Formula & Space group & System & Method & Remark & Result \\
\hline
tetragonal Si$_{3}$C & P$\bar{4}$m2, No. 115 & P at the Si position (next to 2 C), doped with 16.7% phosphorus & GFN1-xTB (tight binding) & - & electronic DOS in a window of about ±0.4 eV centered on the Fermi energy 0.339 states/eV per atom \\
AlCu & P21/m & neutral Al vacancy (10-fold site), 32-atom cell & GGA-PBEsol & - & electronic DOS in a window of about ±0.4 eV centered on the Fermi energy 0.254 states/eV per atom \\
orthorhombic Ta$_{2}$F & Fmmm, No. 69 & - & rev-vdW-DF2 & - & electronic DOS in a window of about ±0.4 eV centered on the Fermi energy 0.665 states/eV per atom \\
trigonal TiTaW$_{2}$ & P$\bar{3}$m1, No. 164 & Hf at the Ti position (next to 6 Ta and 8 W), doped with 16.7% hafnium & MS2 & - & electronic DOS in a window of about ±0.4 eV centered on the Fermi energy 0.986 states/eV per atom \\
C49 TiSi2 & Cmcm & Sb substituting for Si (12-fold site), 5% Sb & GGA-PBEsol & - & electronic DOS in a window of about ±0.4 eV centered on the Fermi energy 0.342 states/eV per atom \\
CoAl3 & P4/mmm & Au substituting for Co, 1 in 8 & r2SCAN+rVV10 & - & electronic DOS in a window of about ±0.4 eV centered on the Fermi energy 0.421 states/eV per atom \\
tetragonal TiVO$_{4}$ & P$\bar{4}$2$_{1}$m, No. 113 & - & r²SCAN & - & electronic DOS in a window of about ±0.4 eV centered on the Fermi energy 0.352 states/eV per atom; spin polarisation of the electronic states near the Fermi level 99.53 %; max. atomic spin moment m$_{s}$ 1.022 μB \\
tetragonal K$_{2}$NO$_{8}$I & I$\bar{4}$m2, No. 119 & - & LDA & doubtful: the average over energy may be far from the value at the Fermi level itself, and can even change the other way & electronic DOS in a window of about ±0.4 eV centered on the Fermi energy 0.619 states/eV per atom \\